First-principles data

HSE06 predicts that MgAg2SiTe4 in I-42m (-3% biaxial strain in the (100) plane, other dimensions held) has a wavenumber of the lowest-lying optical phonon at the Brillouin zone centre (negative if imaginary) of 24.49 1/cm. PBEsol gives LiCaCO3F in P-6m2, no. 187 a wavenumber of the lowest-lying optical phonon at the Brillouin zone centre (negative if imaginary) of -272.3 1/cm, a mean high-frequency relative permittivity of 2.450, a mean long-wavelength refractive index of 1.565 and a double refraction (ne − no) of -0.143.